Computed values

amorphous InGaZnO4 of low density (5.53 g/cm³), In atom (with a share of the trapped electrons; neighbours O at 2.02, 2.21 and 2.32 Å; nearest metal Zn at 2.43 Å; 2.98 Å from the defect) at an O vacancy holding one H (charge -1; as H on metal; the missing O was bonded to 3 In and 1 Ga; nearest metals Ga at 1.9 Å, In at 2.6 Å, In at 2.7 Å, In at 3.1 Å and Ga at 3.2 Å) by HSE06 on r²SCAN geometries (remark: such values missed their lab check, which had only other elements; a learned potential made the glass; metals trap two of the electrons, and in HSE06 such forms are almost never as stable as charge +1; includes a lasting rearrangement of the glass) => nuclear quadrupole interaction constant C_Q(¹¹⁵In) -594 MHz, EFG tensor asymmetry 0.17
amorphous In-Ga-Zn oxide (In:Ga:Zn = 3:1:1), In atom (bonded to 5 O; 3.37 Å from the defect) at an O vacancy holding one H (charge -1; as H on metal; the missing O was bonded to 2 In and 1 Zn; nearest metals Ga at 1.1 Å, Zn at 1.8 Å, Zn at 2.0 Å, In at 3.3 Å and Zn at 3.4 Å) by HSE06 on r²SCAN geometries (remark: such values missed their lab check, which had only other elements; a learned potential made the glass; it may ionize in a larger cell; metals trap two of the electrons, and in HSE06 such forms are almost never as stable as charge +1) => nuclear quadrupole interaction constant C_Q(¹¹⁵In) 235 MHz
non-crystalline In–Ga–Zn oxide with [In]:[Ga]:[Zn] = 4:2:3, In atom (bonded to 5 O; to 6 O without the defect; 2.38 Å from the defect) at an O vacancy holding two H (charge +2; as one H on metal and a hydroxyl; the missing O was bonded to 2 In and 2 Ga; nearest metals Ga at 1.8 Å, Ga at 2.2 Å, In at 2.4 Å, In at 2.5 Å and Zn at 3.5 Å) by r2SCAN (remark: such values missed their lab check, which had only other elements; a learned potential made the glass) => nuclear quadrupole interaction constant C_Q(¹¹⁵In) 283 MHz, EFG tensor asymmetry 0.76
non-crystalline In–Ga–Zn oxide with [In]:[Ga]:[Zn] = 1:1:2, In atom (neighbours O at 2.14, 2.22, 2.27, 2.37 and 2.45 Å; H at 1.81 Å; nearest metal Zn at 3.09 Å; 1.81 Å from the defect) at an O vacancy holding one H (charge -1; as H on metal; the missing O was bonded to 2 In and 2 Zn; nearest metals Zn at 1.6 Å, In at 1.9 Å, Zn at 2.3 Å, In at 2.8 Å and Zn at 3.5 Å) by HSE06 on r²SCAN geometries (remark: such values missed their lab check, which had only other elements; a learned potential made the glass; metals trap two of the electrons, and in HSE06 such forms are almost never as stable as charge +1) => nuclear quadrupole interaction constant C_Q(¹¹⁵In) -336 MHz, EFG tensor asymmetry 0.84
non-crystalline In–Ga–Zn oxide with [In]:[Ga]:[Zn] = 3:1:2, In atom (bonded to 6 O; 2.62 Å from the defect) at interstitial H (charge +1; as a hydroxyl; nearest metals Zn at 2.3 Å, Zn at 2.5 Å, Zn at 2.5 Å, In at 2.6 Å and In at 2.7 Å) by LAK on r²SCAN geometries (remark: such values missed their lab check, which had only other elements; a learned potential made the glass) => nuclear quadrupole interaction constant C_Q(¹¹⁵In) -132 MHz
amorphous In₂O₃, In atom (bonded to 5 O; 3.00 Å from the defect) at interstitial H (charge -1; as a hydroxyl; nearest metals In at 2.9 Å, In at 2.9 Å, In at 2.9 Å, In at 3.0 Å and In at 3.0 Å) by r2SCAN (remark: such values missed their lab check, which had only other elements; a learned potential made the glass; it may ionize in a larger cell; metals trap two of the electrons, and in HSE06 such forms are almost never as stable as charge +1; includes a lasting rearrangement of the glass) => nuclear quadrupole interaction constant C_Q(¹¹⁵In) 205 MHz, EFG tensor asymmetry 0.82
indium gallium oxide (amorphous, 3 In per 1 Ga), In atom (bonded to 5 O; 2.63 Å from the defect) at an O vacancy holding one H (charge -1; as H on metal; the missing O was bonded to 3 In and 1 Ga; nearest metals Ga at 1.3 Å, In at 1.7 Å, In at 2.6 Å, In at 2.6 Å and In at 3.7 Å) by HSE06 on r²SCAN geometries (remark: such values missed their lab check, which had only other elements; a learned potential made the glass; metals trap two of the electrons, and in HSE06 such forms are almost never as stable as charge +1) => nuclear quadrupole interaction constant C_Q(¹¹⁵In) -202 MHz
non-crystalline In–Ga–Zn oxide with [In]:[Ga]:[Zn] = 2:1:2, In atom (neighbours O at 2.05, 2.11, 2.16 and 2.19 Å; H at 1.87 Å; nearest metal Zn at 3.07 Å; 1.87 Å from the defect) at an O vacancy holding two H (charge 0; as two H on metals; the missing O was bonded to 3 In and 1 Ga; nearest metals Ga at 1.9 Å, In at 2.3 Å, In at 2.6 Å, In at 2.6 Å and Ga at 3.3 Å) by r2SCAN (remark: such values missed their lab check, which had only other elements; a learned potential made the glass) => nuclear quadrupole interaction constant C_Q(¹¹⁵In) 228 MHz, EFG tensor asymmetry 0.57
amorphous In-Ga-Zn oxide (In:Ga:Zn = 4:1:1), In atom (bonded to 5 O; 3.69 Å from the defect) at an O vacancy holding two H (charge +2; as one H on metal and a hydroxyl; the missing O was bonded to 3 In and 1 Zn; nearest metals Zn at 1.9 Å, In at 2.1 Å, In at 2.2 Å, In at 2.4 Å and In at 3.6 Å) by LAK on r²SCAN geometries (remark: such values missed their lab check, which had only other elements; a learned potential made the glass) => nuclear quadrupole interaction constant C_Q(¹¹⁵In) -201 MHz
amorphous In-Ga-Zn oxide (In:Ga:Zn = 1:3:2), In atom (bonded to 5 O and 1 H; to 5 O without the defect; 2.23 Å from the defect) at an O vacancy holding two H (charge +2; as one H on metal and a hydroxyl; the missing O was bonded to 2 In and 1 Ga; nearest metals Ga at 1.9 Å, In at 2.1 Å, In at 2.2 Å, Ga at 3.2 Å and Ga at 3.2 Å) by LAK on r²SCAN geometries (remark: such values missed their lab check, which had only other elements; a learned potential made the glass) => nuclear quadrupole interaction constant C_Q(¹¹⁵In) 378 MHz